First-principles data

| Crystal | Space group | Case | Method | Remark | Result |
|---|---|---|---|---|---|
| (111)-oriented HfC surface | Fm-3m | 16.1 Å slab, relaxed in the 1×1 cell, cut between atomic planes 1.34 Å apart, with Hf outermost on one side and C on the other, on the side cut with C outermost, for the Hf atom 0.67 Å below the outermost atom | DFT (r2SCAN) | r2SCAN probably overstates the clean faces' magnetism; may depend on the slab's thickness | outward displacement from the bulk site -0.09 Å; lateral displacement from the bulk site 0.00 Å; Bader charge 1.92 e; shortest Hf-C distance 2.009 Å; atomic magnetic moment 0.01 μB |
| reaction Rh(Cp)* + O* → Rh* + cyclo[CH(O)CHCHCHCH]* on Rh(211) | - | - | harmonic transition-state theory on RPBE//rev-vdW-DF2 | an adsorbate's ring lies on the surface, and has nearly left its metal; the saddle is only one stage's, and another may be higher; a much lower path may exist; DFT didn't follow the whole path | log10 of the forward rate constant in s⁻¹ (200 °C, per site at unit coverages) -12.5; log10 of the forward rate constant in s⁻¹ (300 °C, per site at unit coverages) -8.0; log10 of the forward rate constant in s⁻¹ (400 °C, per site at unit coverages) -4.9 |
| α-quartz SiO2 | - | F–Sn complex (F_O–Sn_Si), charge 0, C1 symmetry, local vibrational mode: the only one, mainly a stretch of Si-F, in a phonon gap | DFT (r2SCAN) | its lab check passed, but had no case like this | harmonic wavenumber 931 cm-1; harmonic wavenumber (³⁰Si in place of ²⁸Si at a Si 1.58 Å from the defect's F) 918 cm-1 |
| gas-phase ion-pair formation e⁻ + Hf(OMe)4(OMe2) → Hf(OMe)4⁻ + Me2O⁺ + e⁻ | - | - | r²SCAN-D4//ωB97X-D3(BJ) | not checked against measurements | thermochemical threshold energy at 0 K 10.54 eV |
| diamond (C) | - | S–vacancy complex (S_C–V_C), charge 0, atom: C with 4 C at 1.54 to 1.57 Å, 3.1 Å from the defect | PBEsol ΔSCF on r²SCAN geometries | such values missed their lab check; one k-point can split like atoms by about 0.3 eV | core-level C 1s binding-energy shift (relative to the perfect crystal) 0.13 eV |
| Ru(hfac)2(CO)2 adsorbed on Ru(0001) precovered with 3.8 CO per nm² | - | 1.59 nm² cell, hfac: hexafluoroacetylacetonate | RPBE//rev-vdW-DF2 | the same calculation in rev-vdW-DF2 missed its lab check on clean surfaces | adsorption energy (negative if bound) 1.57 eV; change in adsorption energy from the clean surface (positive if weaker) 0.54 eV |
| amorphous Ga-Zn-O with Ga:Zn = 2:1 | - | Ga atom (bonded to 5 O; to 4 O without the defect; 2.57 Å from the defect) at an O vacancy holding two H (charge +2; as one H on metal and a hydroxyl; the missing O was bonded to 2 Ga and 1 Zn; nearest metals Zn at 1.7 Å, Ga at 1.8 Å, Ga at 3.1 Å, Ga at 3.3 Å and Ga at 3.3 Å) | LAK on r²SCAN geometries | such values missed their lab check; a learned potential made the glass; includes a lasting rearrangement of the glass; the sign means little, as η is near 1 | quadrupole coupling C_Q of ⁷¹Ga 25.9 MHz |
| amorphous InGaZnO4 with a surface OH density of 6.9 nm⁻² | - | band of the rock of CH3 bonded to C (mixed with the twist of CH2 bonded to C and Zn; the higher in wavenumber of 2 such; one mode per cell) at the reacting site after the step O-H* + ZnEt2 → O-ZnEt* + C2H6, 1.2 nm² cell | r²SCAN+rVV10 | such values missed their lab check in r2SCAN+rVV10; one small patch, and a learned potential made the glass; noisy force constants; the product may have lower forms | harmonic wavenumber 1253 cm-1; harmonic wavenumber with D in place of H 977 cm-1 |
| gaseous PtCl2(tmeda)⁻ | - | doublet, in loosely held pieces, anion of: dichloro(tetramethylethylenediamine)platinum | ωB97X-D3(BJ) | - | shortest Pt-Cl distance 2.255 Å; shortest Pt-N distance 4.538 Å |
| bulk crystalline PdCl2 | Pnnm | etch reaction PdCl2(s) + 2 C2H6(g) → Pd(C2H5)2(g) + 2 HCl(g) | rev-vdW-DF2//r²SCAN+rVV10 | only r2SCAN+rVV10 has a lab check's verdict | overall reaction energy per atom removed 3.88 eV |
| gas-phase silylation WH2Cp2 + Si2Cl6 → WH(SiCl3)Cp2 + SiHCl3 | - | - | ωB97X-D3(BJ) | - | W-Si distance (new bond in the first product) 2.47 Å; W-Si Mayer bond order (new bond in the first product) 0.98; Hirshfeld charge on the W in the first product 0.15 e; Si-H distance (new bond in the second product) 1.47 Å; Si-H Mayer bond order (new bond in the second product) 0.94; Hirshfeld charge on the Si in the second product 0.35 e |
| interstitial O near the interface of SiO2 on 4H-SiC(11-20) | - | 7.4 Å into the 4H-SiC from interface 2, bonded to 1 C + 2 Si at charge +2, bonded to 4 Si at charge -2 | hybrid DFT (HSE06) | one site in one model; a metastable level; its depth differs with its charge; this method missed its lab check | transition level above valence band of 4H-SiC (-1/-2) 1.62 eV; transition level below conduction band of 4H-SiC (-1/-2) 1.52 eV; transition level above valence band of amorphous SiO2 (-1/-2) 3.75 eV; transition level below conduction band of amorphous SiO2 (-1/-2) 3.72 eV |
| non-crystalline In–Ga–Zn oxide with [In]:[Ga]:[Zn] = 2:1:1 | - | O atom (neighbours In at 2.07 Å (which has 7 O), In at 2.11 Å (5 O), In at 2.11 Å (5 O); 2.39 Å from the defect) at an O vacancy holding one H (charge -1; as H on metal; the missing O was bonded to 1 In, 2 Ga and 1 Zn; nearest metals Ga at 1.6 Å, Ga at 1.6 Å, Zn at 2.1 Å, In at 2.1 Å and In at 3.7 Å) | HSE06 ΔSCF on r²SCAN geometries | not checked against measurements; a learned potential made the glass; it may ionize in a larger cell; metals trap two of the electrons, and in HSE06 such forms are almost never as stable as charge +1; without the cell's charged background, about 0.2 eV higher per unit of positive charge | core-level O 1s binding-energy shift (relative to its element's mean in the defect-free film) -0.36 eV |
| amorphous In-Ga-O with In:Ga = 3:1 | - | random atom, defect-free | HSE06 ΔSCF on r²SCAN geometries | not checked against measurements; a learned potential made the glass | core-level O 1s binding-energy shift (relative to its element's mean in the defect-free film, mean over the 11 sites where it's bonded to 3 In) -0.30 eV; core-level O 1s binding-energy shift (relative to its element's mean in the defect-free film, mean over the 16 sites where it's bonded to 3 In and 1 Ga) 0.33 eV; core-level O 1s binding-energy shift (relative to its element's mean in the defect-free film, mean over the 11 sites where it's bonded to 4 In) 0.08 eV; core-level O 1s binding-energy shift (relative to its element's mean in the defect-free film, mean over the 8 sites where it's bonded to 1 In and 2 Ga) 0.03 eV |
| the reaction SiI2CH3* → CH3* + SiI2* on Sc/Si-terminated ScSi(010) (axes c < a < b) | - | - | RPBE//rev-vdW-DF2 | only an estimate, as no saddle converged; a reactant or product has no intact minimum; further bonds break past the saddle | activation barrier from the adsorbed reactant 0.58 eV |
| antipolar Pbca-HfO2 with 12.5% of the host cations replaced by titanium | - | clamped to the polar phase's (111) plane at +2% biaxial strain, in its own lowest orientation, one quasi-random Hf28Ti4O64 cell | DFT-PBEsol | not checked against measurements | shortest edge of the pseudocubic cell 5.001 Å; middle edge of the pseudocubic cell 5.053 Å; longest edge of the pseudocubic cell 5.237 Å |